Within rev-vdW-DF2, *CH3CH2C → *CH3CHC + *H over Ru(0001) is found to have a C-H bond length in the transition state (breaking bond) of 1.60 Å, a modulus of the imaginary harmonic frequency of the transition structure on a rigid slab of 809 cm-1, a q_ads(TS), net Bader charge of -0.48 e and a ΔE_ZPE‡ for the forward reaction of -0.15 eV. The reaction AsH3(g) → AsH2* + H* (dissociative adsorption) at neighbouring atoms of two dimers in one row (bare Ge and bare Ge) on clean Si(001)-(2×1) (2.36 nm² supercell) was studied in r2SCAN+rVV10, where its d(As–Ge) at the TS (bond formed) equals 2.45 Å, its d(H–Ge) at the TS (bond formed) equals 1.89 Å, its d(As–H) at the TS (bond cleaved) equals 1.79 Å and its lower limit of the transition-state imaginary frequency equals 804 cm-1. Within DFT-r2SCAN, a H interstitial next to a C substitutional on Si in β-Si3N4 (charge -1, Cs symmetry, local vibrational mode: the highest of 4 found about its light atoms, mainly a stretch of C-H) (remark: the defect has a further local mode, which wasn't calculated) is found to have a harmonic frequency of 3024 cm-1, a harmonic vibrational frequency of the deuterated defect (H → D) of 2224 cm-1 and a harmonic vibrational wavenumber after ¹²C → ¹³C isotopic substitution of the defect's C of 3015 cm-1. Within DFT (LDA), perovskite-phase LaAlO3 ((001)-oriented film under -1% biaxial strain, space group I4/mcm, pseudocubic setting with a ≤ b) (remark: the same calculation in r2SCAN+rVV10 missed its lab check; r2SCAN+rVV10 missed a lab check of how strain shifts anatase's soft mode) is found to have a frequency of the a-polarised soft phonon of 188 cm-1, a b-axis soft-mode frequency of 188 cm-1, a soft phonon frequency for polarization along c of 194 cm-1, a relative contribution of the soft mode to the lattice dielectric constant along a of 0.77, a soft-mode dielectric strength normalised to the sum over all polar phonons (E ∥ b) of 0.77 and a Δε_soft/ε_ion along c of 0.76. the gas-phase reaction NHF2 → NF2 + H was studied in a collision-limit estimate on ωB97M(2)//PBE0-D3(BJ) (remark: not checked against measurements), where its log10 of the upper limit to the high-pressure-limit rate constant (s⁻¹) at 200 °C equals -17.3, its log10 of the upper limit to the high-pressure-limit rate constant (s⁻¹) at 300 °C equals -11.4 and its log10 of the upper limit to the high-pressure-limit rate constant (s⁻¹) at 400 °C equals -7.2. *N2H4 → *NH2NH + *H over Mo(321) was studied in optB88-vdW//rev-vdW-DF2 (remark: the same calculation in rev-vdW-DF2 missed its lab check), where its activation energy from the adsorbed reactant equals 0.66 eV and its TS energy vs. gas-phase reactant equals -1.20 eV. Within ωB97M-V//PBE0-D3(BJ), the gas-phase reaction CH3C(CH2)NCH2 → CH2CNCH2 + CH3 (remark: not checked against measurements) is found to have a ΔH_298K of reaction of 365.0 kJ/mol. L12 ScPd3 (r²SCAN geometry) was studied in r2SCAN+SOC + Boltzmann transport with a constant mean free path (remark: the same calculation in r2SCAN missed its lab check), where its ordinary RH at 295 K (low-field limit, negative if electron-like) equals 2.62 ×10⁻¹⁰ m³/C. Within DD-PBE0, absorbed moisture (a single H2O, molecular or as two -OH groups) in low-density amorphous InGaZnO4 at 5.53 g/cc (at a site beside a void where it rests at charge 0 as two hydroxyls, with O bonded to Ga at 1.87 Å, Zn at 1.94 Å, and O bonded to Zn at 2.02 Å, Zn at 2.02 Å, In at 2.42 Å) (remark: a learned potential made the glass; not checked against measurements, and a related check on crystals missed; one site in one model) is found to have an energy change on splitting the molecule into two hydroxyl groups of -0.01 eV. Within HSE06//r2SCAN+rVV10, the reaction HF(g) → HF(surface, split or whole) on fluorinated monoclinic ZrO2 (001) surface with 7.5 F in bridging sites per nm², after 1.9 HF per nm² adsorbed (1.07 nm² supercell) (remark: not checked against measurements) is found to have a mean ΔE_rxn from zero up to this coverage of -1.34 eV and an average reaction energy from 0.9 per nm² to this coverage of -1.40 eV. Within DFT-r2SCAN, a vacancy of F in CaF2 [Fm-3m] (in its lowest form at each charge) (remark: the supercell may bias an open shell's anisotropy; not checked against measurements) is found to have a biaxial strain coefficient of the formation energy, (001) plane, tensile strain positive, charge state q = 0 of -9 meV/% and a formation energy change per unit tensile strain under [110] uniaxial stress, defect charge 0 of -2 meV/%. An In atom (bonded to 6 O at 2.05 to 2.39 Å) in amorphous In-Ga-Zn-O (In:Ga:Zn = 4:1:1) (quenched structure 4, no defects) was studied in LAK on r2SCAN geometries (remark: such values missed their lab check, which had only other elements; a learned potential made the glass), where its ¹¹⁵In nuclear quadrupole coupling constant (C_Q) equals -226 MHz. Within r2SCAN+rVV10, polar orthorhombic (Pca21) Hf0.5Zr0.5O2 with Ce on 6.25% of the cation sites ((111) film at -3% biaxial strain, one quasi-random Hf15Zr15Ce2O64 cell, uniform polarization reversal through the tetragonal structure) is found to have a mean anion displacement between the two polarization states, relative to the cations of 0.600 Å and a path-averaged dynamical charge of the anion of -1.96 e. Within DFT-r2SCAN, a vacancy of O in ZrSiO4 [I41/amd] (in its lowest form at each charge) (remark: not checked against measurements) is found to have an acceptor ionization energy (0/-1) of 5.04 eV, a dε(0/-1)/dP, referenced to the VBM of 19 meV/GPa and a rate of change with pressure of EC − ET for the (0/-1) level of 9 meV/GPa. Within RPBE + transition-state theory with r2SCAN vibrations, Al_Cu-V_Cu pair in Cu2Al3 [P-3m1, #164] (remark: the same calculation in r2SCAN missed its lab check on diffusion in compounds; a lower path may exist) is found to have a log10 of the basal-plane defect diffusion coefficient in cm²/s at 300 °C of -8.7. the gas-phase dissociation AlOI⁻ → AlI⁻ + O was studied in ωB97M-V//ωB97X-D3(BJ) (remark: not checked against measurements), where its dissociation energy D_0 equals 5.71 eV. Within PBE0-D3(BJ), the gas-phase reaction SiH2(C2H4) → SiH2 + C2H4 is found to have a r(Si-C), leaving ligand, reactant geometry of 1.847 Å, a total Wiberg-Mayer bond order to the dissociating ligand of 1.86, a q_Bader(LG), reactant (LG = leaving group) of -1.23 e and an electronic bond dissociation energy without fragment relaxation of 422 kJ/mol. Within transition-state theory with Eckart tunneling on ωB97M-V//ωB97X-D3(BJ), the protolytic elimination of HCl from SiH2Cl2 + (CH3)2NNH2 to form SiH2ClNHN(CH3)2 in the gas phase (remark: this method missed its lab check on rates) is found to have a high-pressure-limit log₁₀(reaction efficiency per collision) at 100 °C of -10.5, a high-pressure-limit log₁₀(reaction efficiency per collision) at 200 °C of -9.5, a high-pressure-limit log₁₀(reaction efficiency per collision) at 300 °C of -8.9 and a high-pressure-limit log₁₀(reaction efficiency per collision) at 400 °C of -8.4. Within ωB97X-D3(BJ), the gas-phase protolysis Pt(acac)2 + CH3OH → Pt(CH3O)(acac) + Hacac (Hacac: acetylacetone (enol), acac: acetylacetonate) is found to have an entropy of reaction at 298 K and 1 bar of 55.9 J/(mol K) and a zero-point energy correction to the reaction enthalpy of -2.9 kJ/mol. The reaction Ge2H6(g) + Cl* → GeH3* + GeH3Cl(g) (exchange with a surface group; the two bonds swap partners) at a surface Si atom that is rebonded to a step on Cl-covered Si(001)-2×1 with rebonded SB steps (4.73 nm² cell) was studied in rev-vdW-DF2//r2SCAN+rVV10 (remark: not checked against measurements), where its forward reaction barrier from the adsorbed state equals 2.06 eV, its transition state energy with respect to the isolated reactants equals 1.76 eV and its overall reaction barrier, maximum energy rise from any state to a subsequent state, including product desorption equals 2.06 eV. Within transition-state theory on r2SCAN+rVV10, NH3 adsorbed on a full inhibitor layer of bis(dimethylamino)dimethylsilane (bound by SiMe2(NMe2)2 + H* → SiC4H12N* + C2H7N; 0.7 per nm²) on methylated amorphous SiO2 (a model of SiOCH), with 2.8 Si-CH3 and 1.4 OH per nm² (1.45 nm² cell, gas at 10 Pa) (remark: this method missed its lab check on layers' densities and losses; one patch of a glass that a learned potential made; the slab may have a lower form) is found to have a log10(equilibrium coverage) of the molecularly adsorbed species at 250 °C, as a fraction of sites and with reactions neglected of -6.9. Within rev-vdW-DF2, CHC on O-precovered Rh(211) (5.6 O/nm²) (supercell area of 1.07 nm²) (remark: this method missed its lab check on clean surfaces; the search may have missed a lower arrangement of the layer) is found to have a formation energy (reference species: CH4(g), H2(g)) of 2.10 eV and a shift in adsorption energy vs. the clean surface (positive if weaker) of 0.61 eV. a single H trapped at an O vacancy in amorphous In–Zn–O with an In:Zn cation ratio of 1:3 (local coordination 4 Zn, mean of 3 sites) was studied in DFT-HSE06 (remark: a learned potential made the glass; not checked against measurements; in r2SCAN it would probably ionise first at some sites), where its lowest single-hop barrier from metal-bound H to hydroxyl, charge state +1 equals 1.38 eV. a free-standing (001) film of 2 cation layers cut from tetragonal (P42/nmc) HfO2 (indexed on a 3.6 × 3.6 × 5.2 Å cell, in-plane lattice relaxed, with areas as cut, bare, held to its symmetry) was studied in LDA on r2SCAN+rVV10 geometries (remark: not checked against measurements), where its energy of the uncleaved crystal above the bulk monoclinic phase (space group P21/c) equals 114.6 meV per cation.